First-principles data

Compound	Theory	Average electron effective mass [mₑ]
hexagonal cesium nickel fluoride	r2SCAN+U	31.00